Crystal & Symmetry & Theory & σ_abs/V for a small spherical nanoparticle in water at λ = 400–700 nm [μm²/μm³] & σ_abs/V for a small spherical nanoparticle in water at λ = 700–1350 nm [μm²/μm³] \\
\hline
Pd₃NiGe₄ & Pm & r²SCAN & 14 & 5.5 \\
ZrRh2 & C2/m & r²SCAN & 10 & 4.7 \\
Ca3Cu2Zn2Bi4 & P-3m1 & r²SCAN+rVV10 & 8.6 & 1.2 \\
InPd₃ & Pmmn & r²SCAN & 21 & 5.1 \\
FeMnV₆ & Pm3̄ & r²SCAN & 12 & 2.7 \\
SnRaNa₂ & Pmmn & r²SCAN & 22 & 3.4 \\
GaPtHo & Pnma & r²SCAN & 21 & 6.4 \\
Rh₃Ti₂Mg & P4/mmm & r²SCAN & 10 & 5.5 \\
Zn₄Ni₄Y₃ & Immm & r²SCAN & 17 & 4.2 \\
Y₂CSb & R3̄m & r²SCAN & 26 & 6.1 \\
Zn₅Au₄Ag & P4/mmm & r²SCAN & 18 & 1.1 \\
RhFeCaC₂ & I4̄m2 & r²SCAN & 17 & 6.6 \\